{"compound": "C3Si4Ge7", "space_group": "R3m", "method": "DFT (PBEsol)", "θD^el [K]": 479.4}
{"compound": "Ca₂RhZn₃", "space_group": "R-3m, rhombohedral", "method": "HSE06 hybrid DFT", "C33 [GPa]": 118.2, "C44 [GPa]": 27.82, "Hill-averaged Poisson ratio": 0.314, "longitudinal sound velocity vl (polycrystalline) [km s⁻¹]": 4.356, "polycrystalline shear wave velocity [km s⁻¹]": 2.270, "θD^el [K]": 282.4}
{"compound": "LaCuSb", "space_group": "P6₃/mmc, hexagonal", "method": "DFT (PBEsol)", "in-plane ρλ product [10⁻¹⁶ Ω m²]": 14.15, "ρλ along the c-axis [10⁻¹⁶ Ω m²]": 19.05, "Hill-averaged Poisson ratio": 0.256, "longitudinal sound velocity vl (polycrystalline) [km s⁻¹]": 4.410, "polycrystalline shear wave velocity [km s⁻¹]": 2.526, "θD^el [K]": 290.3}
{"compound": "TaNbMo₃", "space_group": "I4mm, tetragonal", "method": "DFT-LDA", "near-Fermi-level density of states (DOS, window half-width ≈ 0.2 eV) [states/eV per atom]": 0.547}
{"compound": "Fe2Zn3", "space_group": "P-3m1", "method": "DFT (PBEsol)", "remark": "without LO-TO splitting", "highest-frequency Γ mode without LO–TO splitting [cm-1]": 302}
{"compound": "Cu₂HfP₂", "space_group": "P-3m1, trigonal", "method": "PET-OMAD-S (machine-learned potential)", "K0 [GPa]": 139}
{"compound": "ordered In₀.₈Ga₀.₂P", "space_group": "I-4, tetragonal", "system": "-3% uniaxial strain parallel to [100]", "method": "r2SCAN meta-GGA", "remark": "without LO-TO splitting", "highest-frequency Γ mode without LO–TO splitting [cm-1]": 359}
{"compound": "SrAg₅Cd", "space_group": "I-4m2, tetragonal", "method": "SevenNet-l3i5 (machine-learned potential)", "polycrystalline shear modulus in the Voigt-Reuss-Hill approximation [GPa]": 15.56, "polycrystalline Young's modulus (Hill) [GPa]": 42.96, "C11 [GPa]": 78.26, "C12 [GPa]": 55.72, "C13 [GPa]": 42.92, "C33 [GPa]": 99.84}
{"compound": "Ba₄Mn₄Sn₃Ge", "space_group": "I4mm, tetragonal", "method": "MACE-MPA-0 (machine-learned potential)", "remark": "not the ground state", "polycrystalline shear modulus in the Voigt-Reuss-Hill approximation [GPa]": 19.74, "polycrystalline Young's modulus (Hill) [GPa]": 49.21, "C11 [GPa]": 64.69, "C12 [GPa]": 16.53, "C13 [GPa]": 19.78, "C33 [GPa]": 50.85}
{"compound": "Zn₅SSe₃Te", "space_group": "R3m, rhombohedral", "method": "PET-OMAD-S (machine-learned potential)", "volume [Å3/atom]": 19}
{"compound": "InGa₂P₂As", "space_group": "I-4m2, tetragonal", "system": "at 1.5 gigapascals", "method": "GW (G₀W₀@r2SCAN)", "calculated direct band gap [eV]": 1.792}
{"compound": "ordered Sr₀.₇₅Ca₀.₂₅S", "space_group": "P4/mmm, tetragonal", "method": "MACE-MPA-0+D3(BJ) (machine-learned potential)", "remark": "without LO-TO splitting", "highest-frequency Γ mode without LO–TO splitting [cm-1]": 274}
{"compound": "ReAlPb", "space_group": "P4/nmm, tetragonal", "method": "PET-OMAD-S (machine-learned potential)", "lowest zone-centre optic mode frequency (negative when imaginary) [cm-1]": 43.74}
{"compound": "PbCdBr₂I₂", "space_group": "C2/m, monoclinic", "method": "MACE-MPA-0+D3(BJ) (machine-learned potential)", "enthalpy of formation [eV/atom]": -1.0}
{"compound": "Na2HgSiS3Se", "space_group": "Cm", "system": "on the lattice of Ag2HgSiS3Se", "method": "DFT (PBEsol)", "remark": "doubtful: a control may not isolate what it is meant to, or may not be quite as described; without LO-TO splitting", "highest-frequency Γ mode without LO–TO splitting [cm-1]": 546}
{"compound": "Na₂CaCd₂Te₄", "space_group": "C2/m, monoclinic", "method": "r2SCAN meta-GGA", "remark": "without LO-TO splitting", "highest-frequency Γ mode without LO–TO splitting [cm-1]": 201}